DFT results

LAK + Boltzmann transport with a constant relaxation time predicts that Sc₅Pt₉Si₇ (P6̄) (structure optimized with r2SCAN) (remark: the same calculation in r2SCAN missed its lab check on Hall coefficients for a constant mean free path; so anisotropic that a polycrystal's value can lie far from the mean) has an ordinary low-field Hall coefficient RH for B ∥ a at 295 K (negative for electrons) of 22.2 ×10⁻¹⁰ m³/C, a 295 K low-field ordinary Hall coefficient (B along c, electrons negative, holes positive) of -31.3 ×10⁻¹⁰ m³/C and a direction-averaged ordinary low-field Hall coefficient RH at 295 K (negative for electrons) of 4.39 ×10⁻¹⁰ m³/C.
ωB97X-D3(BJ) gives gaseous In(SiH3)2 (name: bis(silyl)indium) a Hirshfeld charge of the indium atom of 0.23 e, a Hirshfeld charge on each silyl ligand of -0.12 e, a net Hirshfeld spin population at the In site of 0.69 and a Hirshfeld spin population on each silyl ligand of 0.15.